According to r2SCAN, amorphous Ir45Ta55 with one Ir atom replaced by W (site average) (remark: not checked against measurements; a learned potential made the glass; only 2 sites gave a value; sites were chosen for an easy hop of the host's atom) has a binding energy to a neighbouring Ir vacancy (positive if they attract) of -0.19 eV and a barrier to hop into a neighbouring Ir vacancy of 0.91 eV.